Compound  Space group  System  Functional  Logarithmic moment ω_log of the Eliashberg spectral function at the r2SCAN level, after any spin-orbit correction [meV]  λ × mean-squared phonon energy from r2SCAN (SOC correction included, if any) [meV²]  J_d (clean limit) [MA/cm²]
AlTi2B2  P-6m2, no. 187  spin-orbit: if heavy  r²SCAN  33.9  309  0.00